crystal & symmetry & case & theory & remark & result \\
\hline
monoclinic (P21/c) Hf0.5Zr0.5O2 with Si on 6.25% of the cation sites & - & clamped to the polar phase's (001) plane at -3% biaxial strain, in its own lowest orientation, one quasi-random Hf15Zr15Si2O64 cell & r2SCAN+rVV10 & the monoclinic phase is strongly distorted & cell volume per cation 33.61 Å^3; (σ$_{xx}$ + σ$_{yy}$)/2 with z along the plane normal, tensile positive -8.1 GPa \\
reaction TiI4* + Al* → TiI3* + AlI* on Al-terminated γ-TiAl(110) & - & - & harmonic transition-state theory on r2SCAN+rVV10//rev-vdW-DF2 & the same calculation in rev-vdW-DF2 missed its lab check on barriers; the energy of spin polarization is rev-vdW-DF2's; an adsorbed state has a lower form, perhaps behind a barrier; DFT didn't follow the whole path; the slab's lower magnetic state isn't used & log10 k$_{fwd}$ (s⁻¹ per site, unit coverages) at 200 °C 11.3; log10 k$_{fwd}$ (s⁻¹ per site, unit coverages) at 300 °C 11.4; log10 k$_{fwd}$ (s⁻¹ per site, unit coverages) at 400 °C 11.5 \\
an adlayer of CH on W(110) & - & 1.14 nm² cell & rev-vdW-DF2 & - & ΔE$_f$ per adsorbate at 0.9 nm^-2 vs. CH$_4$(g) and H$_2$(g), mean -0.11 eV; ΔE$_f$ per adsorbate at 3.5 nm^-2 vs. CH$_4$(g) and H$_2$(g), mean -0.20 eV; ΔE$_f$ per adsorbate at 5.3 nm^-2 vs. CH$_4$(g) and H$_2$(g), mean 0.05 eV; ΔE$_f$ per adsorbate at 7.0 nm^-2 vs. CH$_4$(g) and H$_2$(g), mean 0.18 eV; ΔE$_f$ per adsorbate at 8.8 nm^-2 vs. CH$_4$(g) and H$_2$(g), mean 0.31 eV; ΔE$_f$ per adsorbate at 10.5 nm^-2 vs. CH$_4$(g) and H$_2$(g), mean 0.41 eV \\
splitting of chemisorbed SiH$_2$F into adsorbed SiHF and a hydrogen adatom on Si-terminated NbSi$_2$(10-12) & - & - & harmonic transition-state theory on r2SCAN+rVV10//rev-vdW-DF2 & the same calculation in rev-vdW-DF2 missed its lab check on barriers; further bonds break past the saddle & decadic logarithm of the forward rate coefficient in s⁻¹ at 200 °C 12.4; decadic logarithm of the forward rate coefficient in s⁻¹ at 300 °C 12.5; decadic logarithm of the forward rate coefficient in s⁻¹ at 400 °C 12.6 \\
TiC & Fm-3m, cubic & gold interstitial defect & DFT (r2SCAN) & not checked against measurements; it pushes an atom of C off its site & E$_{sol}$(Au) vs. bulk Au 7.66 eV \\
aqueous conversion of [GaCl2(OH)(H2O)2] (trigonal bipyramidal, singlet) to [GaCl2(OH)(H2O)3] (octahedral, singlet) & - & balanced by liquid water & ωB97M-V/SMD//B3LYP-D4 with no outer waters & not checked against measurements & standard free energy change ΔG° at 25 °C 16.6 kJ/mol \\
Si3Ge (P-4m2) with Al on 2.08% of the Si sites (7.5×10²⁰ cm⁻³) & - & ordered alloy, periodic array of neutral dopants, site beside 2 Si and 2 Ge, at the undoped r2SCAN lattice, site symmetry mm2, no spin-orbit coupling & TASK on r2SCAN geometries & the same calculation in HSE06 missed its lab check; another form is close in energy, and other methods may prefer it & optical mass m$_{opt}$ of the pristine host in the rigid-band approximation (RBA) at equivalent hole doping 0.315 m0; unscreened plasmon energy of the undoped host at matched hole density in the rigid-band approximation (RBA) 1.82 eV \\
RuAl & Pm-3m, cubic & platinum diffusing by the vacancy mechanism, on Al's site, paired with a vacancy of Al & DFT (r2SCAN) & not checked against measurements; a lower, disordered structure isn't counted; a structure wasn't relaxed in its final electronic state; the vacancy wasn't relaxed in its final electronic state & impurity–vacancy binding energy (positive if attractive) 0.57 eV \\
bare Si(100), with buckled dimers (p(2×2)) & - & O atom (in CHO2; bonded to C) of reacted HCOOH (split into CHO2 (on Si) and H (on Si)), coverage 0.85 per nm² & r2SCAN on r2SCAN+rVV10 geometries & other products may be lower; less sure, as electrons probably drifted into a level that the hole pulls down & O Bader charge (core-hole state, incl. hole charge) -0.68 e; screening electrons gained by the adsorbate with the core hole (Bader count, which overstates charge transfer) 0.26 \\
pristine C54 TiSi$_2$(001) & - & surface Ti atom (bonded to H and 8 Si; 0.1 Å below the adsorbate-free surface's top heavy atom) beside intact adsorbed acetone, coverage 0.64 per nm² & RPBE ΔSCF on r2SCAN+rVV10 geometries & its lab check passed, but had no case like this; the thin slab distorts; the surface is metastable, as it has a lower form & Ti 2p3/2 binding energy shift relative to the substrate peak 0.32 eV \\
H$_2$O on the (0001) surface of ruthenium precovered with 3.9 oxygen atoms per nm² & - & 1.02 nm² cell & rev-vdW-DF2 & - & minimum adsorbate–surface O–Ru distance 2.25 Å; intramolecular O–H bond length of the adsorbed species 0.98 Å \\
a free-standing (100) film of 6 cation layers cut from polar orthorhombic (Pca21) HfO2 & - & polar axis c, 1×2 cell, bare, doped with 1 La for Hf and 1 interstitial H per 51 Å² cell, dopants in the second cation layer & one-shot HSE06 on r2SCAN+rVV10 orbitals and geometries & not checked against measurements; includes a lasting rearrangement of the host; includes a move of the H to the surface & doping reaction energy (reactants: H$_2$O and hexagonal La$_2$O$_3$, by-product: monoclinic HfO$_2$) 0.419 eV per La \\
Rh_2 cluster supported on a MoS$_2$ monolayer & - & lowest flat-lying form & r2SCAN+rVV10 & - & min. d(Rh–Rh), intracluster 2.89 Å; shortest distance to a surface S atom 2.18 Å; total Bader charge of the cluster 0.41 e; net spin magnetisation of the cluster by Hirshfeld partitioning 1.4 μ_B; energy to detach the cluster from the support with its shape held frozen (positive if bound) 5.04 eV \\
O-deficient site (V_O) with 2 H added, close to the a-HfO$_2$/a-SiO$_2$ interface & - & 0.3 Å into the amorphous HfO2 from interface 1 & DFT (r2SCAN) & one site in one model; shallow levels aren't counted; the passivant doesn't stay bonded at the defect; a nearby site is lower; a lower state of another sort isn't counted & stable defect charge at E$_F$ − E$_V$ = 0, with E$_V$ that of a-HfO$_2$ 4 e; equilibrium charge state at E$_F$ = E$_C$ in a-HfO$_2$ -2 e \\
4H-SiC(000-1) with single-bilayer steps and hydrogen passivation everywhere but the reaction site & - & reaction SiCl2(g) → SiCl2* (addition to dangling bonds; one Si atom bonds to the bare site) at a bare Si atom at a step's edge, a neighbouring Si bears H, 2.62 nm² cell & HSE06-D3(BJ)//r2SCAN+rVV10 & not checked against measurements & reaction energy ΔE, separated reactants → product -2.23 eV \\
amorphous MoO$_3$ with 4.1 × 10¹⁴ OH/cm² (model of Mo native oxide) & - & acetylacetone (enol) adsorbed, 1.46 nm² cell & rev-vdW-DF2//r2SCAN+rVV10 & not checked against measurements; a structure isn't fully relaxed; one patch of a glass that a learned potential made & molecular ΔE$_{ads}$ (negative for binding) -0.87 eV \\
the reaction CCHCHCHC* → CCHCHCC* + H* on Al/Co-terminated CoAl(110) & - & - & rev-vdW-DF2 & - & r(C···H) of the scissile bond in the transition structure 1.55 Å; magnitude of the TS imaginary frequency with the slab atoms held fixed 847 cm⁻¹; net Bader charge of the adsorbate at the transition state -1.79 e; change in forward activation energy on including zero-point energy -0.20 eV \\
CH3CHCHC adsorbed on Si-terminated CoSi2(111) & - & - & rev-vdW-DF2 & this method missed its lab check & formation energy referenced to gas-phase CH$_4$ and H$_2$ 4.15 eV \\
F–H bond scission of HF* to F* + H* over the Si termination of tetragonal MoSi$_2$(112) & - & - & RPBE//rev-vdW-DF2 & not checked against measurements & ΔE$_{rxn}$ (species adsorbed separately) -1.92 eV \\
θ-TaN & P-6m2, hexagonal & (0001) top surface, current in that plane and perpendicular to [11-20], single crystal with fully diffuse surfaces & r2SCAN + a Boltzmann size-effect model & not checked against measurements; its bulk resistivity comes from a calculation that missed its lab check & 295 K resistivity of a square nanowire, 5 nm × 5 nm cross-section 379 uOhm cm; 295 K resistivity of a square nanowire, 10 nm × 10 nm cross-section 212 uOhm cm; 295 K resistivity of a square nanowire, 20 nm × 20 nm cross-section 124 uOhm cm \\
gas-phase abstraction pathway from GeCl$_2$ + SiH$_3$ to GeCl + SiH$_3$Cl & - & - & transition-state theory with Eckart tunneling on r2SCAN-D4//ωB97X-D3(BJ) & overstated, as the saddle lies below the reactants & log10 of the high-pressure-limit rate constant (cm³ molecule⁻¹ s⁻¹) at 100 °C -9.4; log10 of the high-pressure-limit rate constant (cm³ molecule⁻¹ s⁻¹) at 200 °C -9.5; log10 of the high-pressure-limit rate constant (cm³ molecule⁻¹ s⁻¹) at 300 °C -9.8; log10 of the high-pressure-limit rate constant (cm³ molecule⁻¹ s⁻¹) at 400 °C -10.2 \\
a free-standing (111) film of 8 cation layers cut from polar orthorhombic (Pca21) HfO2 & - & polar axis c, with 4 H2O taken up on each face and 1 × (H⁺ taken off on the positive face and H⁺ added on the negative face) per 45 Å² cell & r2SCAN+rVV10 & the same calculation in HSE06 missed its lab check; some molecules are loosely bound and turn easily; sensitive to the arrangement of H; the k-mesh can miss a band edge & bulk-based ionization potential (IP) of the positive polar face 6.33 eV; ionisation potential from the bulk valence band maximum at the negatively polarised face 5.14 eV \\
amorphous 1:3:6 indium-gallium-zinc oxide & - & Zn atom (neighbours O at 1.94, 2.05, 2.09, 2.16 and 2.20 Å; nearest metal Zn at 2.75 Å), defect-free, quenched sample 2 & HSE06 ΔSCF on r2SCAN geometries & not checked against measurements; a learned potential made the glass & Zn 2p binding energy relative to the average for zinc in the defect-free film 0.00 eV \\
amorphous indium zinc oxide with an atomic In:Zn ratio of 5:1 & - & O atom (bonded to 2 In and 2 Zn; 3.60 Å from the defect) at an O vacancy (charge +2; the missing O was bonded to 4 In; nearest metals In at 2.1 Å, In at 2.2 Å, In at 2.4 Å, In at 2.8 Å and In at 3.6 Å) & HSE06 on r2SCAN geometries & such values missed their lab check; a learned potential made the glass & NQCC C_Q for ¹⁷O -4.06 MHz \\
fluorinated bixbyite In$_2$O$_3$(111), F areal density 3.4 × 10¹⁴ cm⁻² & - & reaction In* + 3 F* + 3 Al(CH3)3(g) → In vacancy + In(CH3)3(g) + 3 AlF(CH3)2(g) at a top In atom (originally bonded to 3 O and 3 F), 1.78 nm² cell & ωB97M-V//r2SCAN+rVV10 & r2SCAN+rVV10 missed its lab check on which materials etch & overall reaction energy per removed atom 2.78 eV \\
gas-phase dissociation GaMe2(SiH3) → GaMe(SiH3) + CH3 & - & - & B2GP-PLYP-D3(BJ)//ωB97X-D3(BJ) & not checked against measurements & ΔE$_{diss}$(0 K) 3.08 eV \\
electron-induced heterolytic dissociation InH$_3$(OH$_2$) → InH$_3$⁻ + H$_2$O⁺ in the gas phase & - & - & r2SCAN-D4//ωB97X-D3(BJ) & not checked against measurements & minimum energy thermochemically required for the reaction at 0 K 12.15 eV \\
reaction MoH2Cp2* → MoH2(cyclo[CCHCHCHCH])(Cp)* + H* on Mo(110) precovered with 6.8 O per nm² & - & 1.75 nm² cell & optB88-vdW//rev-vdW-DF2 & the same calculation in rev-vdW-DF2 missed its lab check on clean surfaces' barriers & apparent activation energy relative to the gas-phase reactant -2.39 eV; transition-state energy relative to that on the clean surface, both referenced to the gas phase 1.01 eV \\
titanium at the coincidence-lattice interface between Cu(111) and the C-terminated (-1-1-1) face of cubic 3C-SiC & - & one solute atom per 0.72 nm², matched at 13:9 surface cells, rotated by 13.9°, SiC strained by -1.4% and -1.4% & DFT (r2SCAN) & not checked against measurements; an idealized interface, with no sites tried inside the SiC & ΔE$_{seg}$ for the most stable segregation site, bulk Cu substitutional reference (negative = attractive) -1.97 eV \\
Ni$_2$Si & Pnma, orthorhombic & r2SCAN structure, axes b < a < c & hybrid DFT (HSE06) & - & product of bulk resistivity and electron mean free path for current along a, with constant mean free path 10.9 ×10⁻¹⁶ Ω m²; ρλ along the b axis at constant λ 12.4 ×10⁻¹⁶ Ω m²; product of bulk resistivity and electron mean free path for current along c, with constant mean free path 12.8 ×10⁻¹⁶ Ω m²; constant-mean-free-path ρλ (harmonic mean over the three principal axes) 12.0 ×10⁻¹⁶ Ω m² \\
amorphous 3:1:1 indium-gallium-zinc oxide & - & O atom (bonded to 3 In; 2.66 Å from the defect) at an O vacancy holding one H (charge -1; as H on metal; the missing O was bonded to 3 In; nearest metals In at 1.8 Å, In at 2.0 Å, In at 2.5 Å, Zn at 2.6 Å and In at 3.6 Å) & LAK on r2SCAN geometries & such values missed their lab check; a learned potential made the glass; metals trap two of the electrons, and in HSE06 such forms are almost never as stable as charge +1 & NQCC C_Q for ¹⁷O 4.71 MHz \\
isolated neutral F–Pt atom pair & - & lowest electronic state found, head-on collision, by centre-of-mass energy & scalar-relativistic MP2 & not checked against measurements; lacks spin-orbit coupling, which matters here & r$_{min}$ at 1 eV 1.457 Å; r$_{min}$ at 3 eV 1.407 Å; r$_{min}$ at 10 eV 1.295 Å; r$_{min}$ at 30 eV 1.139 Å; r$_{min}$ at 100 eV 0.921 Å; r$_{min}$ at 300 eV 0.711 Å \\